Calculated properties

With PBEsol, we obtain for InCd<sub>2</sub>LiTe<sub>4</sub> (I-42m, tetragonal) (remark: without LO-TO splitting) a highest optical phonon frequency at Γ of 321 cm⁻¹.
Calculations on Al<sub>2</sub>In<sub>3</sub>As<sub>2</sub>Sb<sub>3</sub> (R3m, rhombohedral) with PET-OMAD-S (machine-learned potential) (remark: without LO-TO splitting) yield a highest optical phonon frequency at Γ of 316 cm⁻¹.
With CHGNet 0.3.0 (machine-learned potential), we obtain for Pd4ZnO8 (R-3m) (remark: without LO-TO splitting) a highest optical phonon frequency at Γ of 455 cm⁻¹.
With MACE-MPA-0 (machine-learned potential), we obtain for Mg3Y3PtCoAl (P-6) (remark: without LO-TO splitting) a highest optical phonon frequency at Γ of 250 cm⁻¹.
Calculations on RbNCO (R3m, rhombohedral) with vdW-DF2 (remark: without LO-TO splitting) yield a highest optical phonon frequency at Γ of 2151 cm⁻¹.
With PET-MAD-S 1.6 (machine-learned potential), we obtain for ZnAu<sub>2</sub>SiS<sub>2</sub>Te<sub>2</sub> (C2, monoclinic) (remark: without LO-TO splitting) a highest optical phonon frequency at Γ of 466 cm⁻¹.
With LDA, we obtain for CdBi2S4 (R-3m) (remark: without LO-TO splitting) a highest optical phonon frequency at Γ of 278 cm⁻¹.
With HSE06, we obtain for Al<sub>2</sub>NiFe (P4/mmm, tetragonal) (remark: without LO-TO splitting) a highest optical phonon frequency at Γ of 432 cm⁻¹.
Calculations on NiPtCo<sub>2</sub> (Amm2, orthorhombic) with EAM (force field) (remark: without LO-TO splitting) yield a highest optical phonon frequency at Γ of 299 cm⁻¹.
Calculations on Ga<sub>3</sub>Ni<sub>4</sub>Cd (R-3m, rhombohedral) with MACE-MPA-0 (machine-learned potential) (remark: without LO-TO splitting) yield a highest optical phonon frequency at Γ of 231 cm⁻¹.
With r2SCAN, we obtain for HgBeS2 (R3m) (remark: without LO-TO splitting) a highest optical phonon frequency at Γ of 589 cm⁻¹.
Calculations on TlY<sub>2</sub>RbSe<sub>4</sub> (P-6m2, hexagonal) with MACE-MPA-0 (machine-learned potential) (remark: without LO-TO splitting) yield a highest optical phonon frequency at Γ of 233 cm⁻¹.
Calculations on Al<sub>5</sub>Ni<sub>3</sub>Ti (Imm2, orthorhombic) with SevenNet-l3i5 (machine-learned potential) (remark: without LO-TO splitting) yield a highest optical phonon frequency at Γ of 326 cm⁻¹.
Calculations on ordered AlTe<sub>0.5</sub>S<sub>0.5</sub> (P4/mmm, tetragonal) with LDA (remark: without LO-TO splitting) yield a highest optical phonon frequency at Γ of 296 cm⁻¹.
With PBEsol, we obtain for Ru9Pt (P-6m2) (remark: without LO-TO splitting) a highest optical phonon frequency at Γ of 276 cm⁻¹.
With PET-MAD-S 1.6+D3(BJ) (machine-learned potential), we obtain for C<sub>22</sub>H<sub>14</sub>N<sub>2</sub> (P2<sub>1</sub>/c, monoclinic) (pressurized to 6 GPa) (remark: without LO-TO splitting) a highest optical phonon frequency at Γ of 3561 cm⁻¹.